CaRh6P4 [P-6m2, No. 187] / DFT-r2SCAN / unscreened Drude plasma frequency ħω_p 2.90 eV / lowest principal unscreened plasma frequency 2.85 eV / lowest plasmon energy 20.24 eV / percentage of solar radiation absorbed by an opaque slab 49 % / daylight transmittance of a 10 nm film 22 % / spectral extent of optical hyperbolicity 0.00 eV
SnTaS2 [P-6m2] / DFT-r2SCAN / second-order elastic constant C11 171 GPa / second-order elastic constant C12 53.1 GPa / second-order elastic constant C13 21.4 GPa / second-order elastic constant C33 186 GPa / second-order elastic constant C44 10.7 GPa
Y2Cu4AuGa3 [P-4m2, No. 115] / DFT-r2SCAN / V/N 17.2 Å³ per atom
Bi2InO6 [P321] / DFT-r2SCAN / ε2^inter(3 eV) 3.6 / ε2^inter(5 eV) 3.4
NHS2O4F2 [P2_1, No. 4] / r2SCAN+rVV10 / bulk-to-shear modulus ratio 1.89 / longitudinal sound velocity vL 3.27 km s⁻¹ / shear-wave speed cs 1.82 km s⁻¹ / Debye-averaged speed of sound 2.03 km s⁻¹ / Debye temperature θD 259 K / amorphous limit of the lattice thermal conductivity 0.71 W/m·K
Y2GeWO8 [I-4] / DFT-r2SCAN / electric field gradient (EFG) Vzz at germanium nuclei 3.01 ×10²¹ V/m² / Ge-site field-gradient asymmetry parameter 0.00 / unsigned quadrupole coupling constant (QCC) of Ge 14.3 MHz / max. NQR freq. (Ge) 2.38 MHz / electric field gradient (EFG) Vzz at tungsten nuclei 32.0 ×10²¹ V/m² / W-site field-gradient asymmetry parameter 0.00
Tl2Tm2PaSe6 [C2/m, No. 12] / r2SCAN+rVV10 / total moment (4f moments not included) 1 μB per formula unit / non-4f contribution to the magnetisation 0.035 T
Ni4Pt15Cu [P4/mmm, No. 123] / DFT-r2SCAN / theoretical energy gap including spin-orbit interaction 0.00 eV